| Formula | Symmetry | Case | Method | Result |
|---|---|---|---|---|
| Hg2MgSTe2 | Imm2 | +1% uniaxial strain along [100] | GGA-PBEsol | longest Hg–neighbour distance in the first coordination sphere 2.811 Å; average Poisson strain -0.421 % |
| HgPBr | Cm, monoclinic | under biaxial strain of -1.5% in the (001) plane | PBE+D3(BJ) | longest Hg–neighbour distance in the first coordination sphere 2.516 Å; strain perpendicular to the (001) plane 0.560 % |
| Ba2Pd7Hg3O14 | C2/m, monoclinic | uniaxial strain ∥ [001]: +2.4% | GGA-PBE | longest Hg–neighbour distance in the first coordination sphere 2.412 Å; average Poisson strain -1.205 % |
| Cd4HgZnS6 | Cm | at 3 GPa | GGA-PBE | longest Hg–neighbour distance in the first coordination sphere 2.544 Å; ΔV/V -4.756 % |
| ordered PbHgSe0.5Te1.5 | Cm, monoclinic | uniaxial strain ∥ [010]: +2.4% | GGA-PBE | longest Hg–neighbour distance in the first coordination sphere 2.941 Å; average Poisson strain -0.779 % |
| CdHgBe3Se5 | Imm2, orthorhombic | uniaxial strain ∥ [100]: +2.4% | GGA-PBE | longest Hg–neighbour distance in the first coordination sphere 2.673 Å; average Poisson strain -0.603 % |